{"compound": "tetragonal La2Hf2O5Se2", "space_group": "I4/mmm, tetragonal", "system": "(101) facet, 12.0 Å film", "method": "PBEsol", "CBM depth below vacuum [eV]": 2.4}
{"compound": "CaPb2Br6", "system": "tellurium at the bromine position (TeBr) (next to 3 Pb) in a sheet, 1 in 18", "method": "rev-vdW-DF2", "remark": "doubtful", "IP [eV]": 6.6}